When H_i near the Al2O3/GaN(0001) interface (z = 3.7 Å into the a-Al2O3 from interface 1, GaN Ga face (0001) against amorphous Al2O3, coordination 1 O (q = +1) and 1 Al (q = -1)) is calculated with HISS (remark: one site in one model; shallow levels aren't counted; its depth differs with its charge), the charge state with minimum formation energy at the GaN VBM is 1 e and the stable charge q at the GaN conduction-band edge Fermi level position is -1 e. When one Hf atom on free-standing monolayer 1T-SnS2 with one S vacancy in the upper face is calculated with RPBE on r2SCAN+rVV10 geometries (remark: the same calculation in r2SCAN+rVV10 missed its lab check; may not be converged; the highest hop lies on one face, not in the crossing), the E_TS − E_free atom for penetration through the sheet is -5.50 eV and the energy relative to an adatom on the pristine sheet at the transition state for passing through is 0.49 eV. When polar orthorhombic (Pca21) Hf0.5Zr0.5O2 with Ca on 3.12% of the cation sites, compensating vacancies on 1.56% of the O sites and uncompensated vacancies on 1.56% of the O sites (stress-free, one quasi-random Zr16Hf15CaO62 cell, uniform polarization reversal with oxygen crossing the cation planes, through Pbcm) is calculated with DFT-PBEsol (remark: the same calculation in r2SCAN+rVV10 missed its lab check; real films switch at far lower fields), the intrinsic coercive field for forward switching, from the steepest slope of the energy path is 17.3 MV/cm and the E_c (intrinsic, max. path slope, backward) is 16.5 MV/cm. We ran transition-state theory on r2SCAN+rVV10 on tetrakis(dimethylamido)hafnium adsorbed on a full inhibitor layer of butylphosphonic acid (bound by BuPO3H2 → PC4H10O3* + H*; 3.8 per nm²) on bare C54-TiSi2(001) (1.57 nm² cell, gas at 10 Pa) (remark: not checked against measurements; the slab has a lower form; with estimated vibrations) and found that its log10 of the equilibrium site occupancy (fraction of sites) by the intact molecule at 250 °C, neglecting reactions is -7.9. When the gas-phase dissociative electron attachment e⁻ + InH(OtBu) → In(OtBu)⁻ + H is calculated with PBE0-D3(BJ)//ωB97X-D3(BJ) (remark: not checked against measurements), the thermochemical threshold E_th(0 K) is 0.65 eV. When gaseous [AlCl2(SMe)]2 is calculated with PBE0-D3(BJ), the central-atom-to-ligand Al-Cl distance is 2.099 Å, the central-atom-to-ligand Al-S distance is 2.325 Å, the central Al atomic charge from intrinsic atomic orbitals is 0.82 e, the Bader charge of the central Al atom is 2.38 e and the M–M distance, where M is the central atom is 3.099 Å. When Sr2Cu6P5 (I4/mmm) (structure optimized with r2SCAN) is calculated with LAK + Boltzmann transport with a constant mean free path (remark: the same calculation in r2SCAN missed its lab check), the ordinary Hall effect (OHE) coefficient in a weak a-axis magnetic field at 295 K (negative for electrons) is 18.1 ×10⁻¹⁰ m³/C, the R_H (ordinary, B → 0, B ∥ c, T = 295 K, negative if electron-like) is 8.72 ×10⁻¹⁰ m³/C and the ordinary ⟨R_H⟩ (295 K, B → 0, orientation average) is 15.0 ×10⁻¹⁰ m³/C. When an In atom (bonded to 5 O; to 6 O without the defect; 2.51 Å from the defect) at an O vacancy holding one H (charge +1; as H on metal; the missing O was bonded to 4 In; nearest metals In at 2.2 Å, In at 2.3 Å, In at 2.5 Å, In at 2.5 Å and Ga at 3.5 Å) in amorphous InGaZnO4 of low density (5.53 g/cm³) is calculated with LAK on r2SCAN geometries (remark: such values missed their lab check, which had only other elements; a learned potential made the glass), the ¹¹⁵In NQCC (C_Q) is 242 MHz. We ran DFT (LDA) on the perovskite compound BaTiO3 (biaxially strained (001) film, ε = +1%, Amm2 structure, pseudocubic axes a_pc ≤ b_pc) (remark: not checked against measurements) and found that its average Ti polar off-centering along a is 0.112 Å, its mean Ti polar displacement along the b axis is 0.112 Å and its average polar displacement of Ti along c is 0.000 Å. We ran r2SCAN+rVV10 on wz-AlN with a cation-site Y concentration of 33.3% ((0001) layer biaxially strained by -1%, one Al32Y16N48 quasirandom cell, no configurational averaging) (remark: not checked against measurements) and found that its a-axis lattice constant is 3.312 Å and its cell length c is 5.224 Å. When a Si dangling bond with two C back-bonds and one N back-bond near the nitridated SiO2/4H-SiC(11-20) interface (0.6 Å into the 4H-SiC from interface 2, total charge -1, reaction: Si-H → bare Si + H in a nearby bond) is calculated with HISS (remark: one path at one site in one model; the bonds that change differ from those named; the same calculation in HSE06 missed its lab check), the energy of the transition state relative to the neutral passivated site alone and an electron at the conduction edge of 4H-SiC is 3.20 eV and the energy of the final state relative to the neutral passivated site alone and an electron at the conduction edge of 4H-SiC is 2.87 eV. We ran rev-vdW-DF2 on a ferromagnetic Co(0001) slab with one I-for-Co substitution 4.0 Å below the surface (remark: this method missed its lab check on pure metals) and found that its E_sub (I from HI(g) − ½ H2(g), Co to FM bulk Co) is 2.81 eV. We ran PBEsol ΔSCF on r2SCAN geometries on a nitrogen dopant on an oxygen site in HfSiO4 (hafnium silicate) (I41/amd) (charge -1, atom: O with 1 Si at 1.64 Å and 2 Hf at 2.06 to 2.30 Å, 2.5 Å from the defect) (remark: such values missed their lab check) and found that its E_B(O 1s) − E_B(O 1s, perfect crystal) is -0.68 eV. When Co/Si-terminated CoSi(100) with one Si atom in the outermost plane replaced by Mo is calculated with rev-vdW-DF2 (remark: this method missed its lab check on pure metals), the ΔE_seg (this site minus the equivalent site at 4.4 Å depth) is -0.07 eV. We ran ωB97M-V//ωB97X-D3(BJ) on the dissociative (e,2e) reaction of gas-phase VOF leading to neutral VF and the O⁺ ion (remark: not checked against measurements) and found that its thermochemical threshold E_th(0 K) is 20.07 eV. When zinc-blende Al0.75Sc0.25N doped with 12.5% Zn on the cation sublattice and compensated by 4.17% vacancies on the N sublattice (fully relaxed, single Al30Sc12Zn6N46 SQS) is calculated with DFT (LDA) (remark: the same calculation in HSE06 missed its lab check), the theoretical bandgap (counting any defect levels) is 1.0 eV. We ran rev-vdW-DF2 on an adlayer of N(CH3)2 on Ni/Si-terminated NiSi(111) (1.16 nm² cell) (remark: not checked against measurements) and found that its coverage-dependent average formation energy per adsorbate, θ = 0.9 nm⁻², relative to CH4, NH3 and H2 in the gas phase is 0.65 eV, its coverage-dependent average formation energy per adsorbate, θ = 1.7 nm⁻², relative to CH4, NH3 and H2 in the gas phase is 0.66 eV, its coverage-dependent average formation energy per adsorbate, θ = 2.6 nm⁻², relative to CH4, NH3 and H2 in the gas phase is 0.66 eV, its coverage-dependent average formation energy per adsorbate, θ = 3.5 nm⁻², relative to CH4, NH3 and H2 in the gas phase is 0.79 eV, its coverage-dependent average formation energy per adsorbate, θ = 4.3 nm⁻², relative to CH4, NH3 and H2 in the gas phase is 0.94 eV and its coverage-dependent average formation energy per adsorbate, θ = 5.2 nm⁻², relative to CH4, NH3 and H2 in the gas phase is 1.15 eV. When (CH3)3CN* + O* → CH3C(CH2)(CH3)N* + OH* on Mo(111) is calculated with rev-vdW-DF2 (remark: not checked against measurements), the ΔE_rxn (species adsorbed separately) is 0.44 eV. When the band of the bend of NH bonded to two Si (mixed with the antisymmetric Si-N stretch of NH bonded to two Si; 9 modes per cell) on β-Si3N4(0001) with 6.0 Cl and 6.0 NH per nm² (1.5 nm² cell) is calculated with r2SCAN+rVV10, the contribution of the assigned motion to the band is 80 %. We ran B2GP-PLYP-D3(BJ)//ωB97X-D3(BJ) on gaseous SiEt2Cl (name: chlorodiethylsilicon) (remark: not checked against measurements) and found that its ionization energy without geometry relaxation is 7.61 eV, its AIE is 6.49 eV, its electron affinity (vertical) is 0.73 eV and its anion VDE is 2.17 eV. When a surface O atom (bonded to Si, and to Al of the adsorbate; accepting an H bond from O; 0.2 Å below the adsorbate-free surface's top heavy atom) beside the adsorbed product of the step O-AlMe2* + O3 → O-AlMe(CH2-OOOH)* (earlier: AlMe3 monomer binds at O-H and loses Me as CH4) on silanol-terminated SiO2 (α-cristobalite, (101) face) with 4.9 single ≡Si–OH sites per nm² (coverage = 0.61/nm2) is calculated with r2SCAN ΔSCF on r2SCAN+rVV10 geometries (remark: its lab check passed, but had no case like this; the product may have lower forms), the O 1s core ionization energy (relative to the vacuum level of the surface with no adsorbate, calibrated using one experimental peak) is 537.04 eV, the binding energy offset of the oxygen 1s photoemission peak from the substrate's own peak is -0.93 eV, the initial-state contribution to the O 1s core-level shift relative to the substrate peak is -0.69 eV and the final-state contribution to the O 1s core-level shift relative to the substrate peak is -0.24 eV. When gaseous 4-MeOC6H4NH2 (name: 4-methoxyaniline) is calculated with r2SCAN-D4//ωB97X-D3(BJ) (remark: this method's mean absolute error is over its lab check's limit), the ionization energy without geometry relaxation is 7.15 eV. When a free-standing (111) film of 5 cation layers cut from polar orthorhombic (Pca21) HfO2 (polar axis c, with 2 × (F⁻ added on the positive face and O replaced by F on the negative face) per 45 Å² cell) is calculated with LDA on r2SCAN+rVV10 geometries (remark: not checked against measurements), the relative energy of the parent bulk polymorph, referenced to bulk monoclinic P21/c is 48.6 meV per cation and the electron potential energy in vacuum outside the positive polar surface minus that outside the negative one is 0.04 eV. When (Ca, Si) co-doped layered hexagonal AlN with 8.33% Ca and 8.33% Si on the cation sites, layers held flat (+3% biaxial strain relative to the wurtzite phase's (0001) plane, one Al40Ca4Si4N48 SQS cell) is calculated with HSE06 on r2SCAN+rVV10 geometries (remark: not checked against measurements), the VBM relative to the wurtzite film's VBM (anion-aligned) is 0.69 eV and the lowest unoccupied eigenvalue with the wurtzite film's set to zero (anion alignment) is 0.80 eV. We ran PBE0-D3(BJ)//ωB97X-D3(BJ) on the gas-phase dissociative ionization e⁻ + GaMe(OSiH3) → Ga(OSiH3) + CH3⁺ + 2 e⁻ (remark: not checked against measurements) and found that its thermochemical threshold E_th(0 K) is 10.82 eV. When interstitial O in amorphous Ga2O3 (mean over sites, Fermi level at the conduction band minimum, against ½O2) is calculated with HISS (remark: a learned potential made the glass; not checked against measurements, and a related check on crystals missed), the ΔE_f (charge 0) is 1.02 eV and the ΔE_f (charge -2) is -3.18 eV. We ran harmonic transition-state theory on optB88-vdW//rev-vdW-DF2 on CH3C(C)CH2* + O* → CH3C(C)CH* + OH* on W(110) (remark: the same calculation in rev-vdW-DF2 missed its lab check on barriers) and found that its log10 of the forward rate constant in s⁻¹ at 200 °C, per site at unit coverages is 0.4, its log10 of the forward rate constant in s⁻¹ at 300 °C, per site at unit coverages is 2.6, its log10 of the forward rate constant in s⁻¹ at 400 °C, per site at unit coverages is 4.2 and its base-10 logarithm of the per-site reverse rate constant in s⁻¹ at 300 °C and unit coverages is 8.6. We ran B2GP-PLYP-D3(BJ)//ωB97X-D3(BJ) on the gas-phase dissociative ionization e⁻ + Mo(cod) → Mo⁺ + cod + 2 e⁻ (cod: 1,5-cyclooctadiene) (remark: not checked against measurements) and found that its thermochemical threshold E_th(0 K) is 9.00 eV. When the gas-phase protolysis RuOF4 + HCl → RuOClF3 + HF is calculated with PBE0-D3(BJ)//ωB97X-D3(BJ) (remark: the same calculation in ωB97M-V missed its lab check on transition metals' reaction enthalpies), the reaction enthalpy ΔH_r (298 K) is -42.9 kJ mol⁻¹. When the loss of one Cl atom from adsorbed Al(CH3)Cl2 to the Rh(111) surface, leaving Al(CH3)Cl* and Cl* is calculated with RPBE//rev-vdW-DF2 (remark: this method puts whole depositions too far uphill), the ΔE_rxn (species adsorbed separately) is -0.10 eV. We ran ωB97M-V//ωB97X-D3(BJ) on the gas-phase dissociation SiH(SH)⁻ → SiH + SH⁻ (remark: not checked against measurements) and found that its 0 K dissociation energy is 2.30 eV. We ran PBEsol ΔSCF on r2SCAN+rVV10 geometries on a surface Al atom (bonded to 9 Al, and to W of the adsorbate; level with the adsorbate-free surface's top heavy atom; Al-Al 2.76 to 2.86 Å, Al-adsorbate W 2.55 Å) beside reacted WF6 (split into F5W (on Al) and F (on Al)) on uncovered (111) face of aluminum (coverage = 0.91/nm2) (remark: its lab check passed, but had no case like this; other products may be lower) and found that its binding energy E_b of the aluminum 2p3/2 level with respect to the Fermi energy after calibration to one experimental line is 72.27 eV and its binding energy offset of the aluminum 2p3/2 photoemission peak from the substrate's own peak is -0.37 eV.